K(110) [Im3̄m]/BaWO₄(112) [I4₁/a] by r²SCAN+rVV10 (remark: this method failed a lab check: work of separation) → work of separation (WoS) 0.444 J/m^2
Fm-3m Rh(100) on Pm-3m Sr3BiN(100), fit 2 by r²SCAN+rVV10 (remark: this method failed a lab check: work of separation) → work of separation (WoS) 1.83 J/m^2
SiGe (Ge content 71.875%)/SiGe (Ge content 46.875%) heterojunction, coherently strained to (110)-oriented Si by HSE06 + SOC → electron barrier from Si₀.₂₈₁₂₅Ge₀.₇₁₈₇₅ into Si₀.₅₃₁₂₅Ge₀.₄₆₈₇₅ -0.0165 eV, hole barrier from Si₀.₂₈₁₂₅Ge₀.₇₁₈₇₅ into Si₀.₅₃₁₂₅Ge₀.₄₆₈₇₅ 0.268 eV, calculated band gap E_g of Si₀.₂₈₁₂₅Ge₀.₇₁₈₇₅ 0.469 eV, calculated band gap E_g of Si₀.₅₃₁₂₅Ge₀.₄₆₈₇₅ 0.720 eV
Rb₂HgO₂(001) [I4/mmm]/CsS(101) [Immm], coincidence cell 2 by r²SCAN+rVV10 → work of separation (WoS) 0.248 J/m^2, shortest nearest-neighbour distance across the interface 2.90 Å, interface dipole 0.00905 eV